First-principles data

KLiSO4 [P63]; DFT (r2SCAN); electrons per atom (filled shells, K 3p): 6.0; band centre from the valence band top (filled shells, K 3p): -11.08 eV; electrons per atom (filled shells, S 3p): 1.2; band centre from the valence band top (filled shells, S 3p): -5.92 eV; electrons per atom (filled shells, O 2p): 5.0; band centre from the valence band top (filled shells, O 2p): -2.57 eV
triclinic C$_{40}$H$_{24}$S$_2$ [No. 2]; r2SCAN+rVV10; elastic constant (C11): 17.0 GPa; elastic constant (C12): 9.4 GPa; elastic constant (C13): 9.6 GPa; elastic constant (C22): 19.9 GPa; elastic constant (C23): 6.5 GPa; elastic constant (C33): 26.2 GPa